DFT results

rhombohedral SrHfO3 (R-3c, no. 167), hole carriers by HSE06 + SOC => Seebeck coefficient at 300 K (doping 1e+18 per cm³) 764 μV/K, Seebeck coefficient at 300 K (doping 1e+19 per cm³) 566 μV/K, Seebeck coefficient at 300 K (doping 1e+20 per cm³) 370 μV/K, Seebeck coefficient at 300 K (doping 1e+21 per cm³) 182 μV/K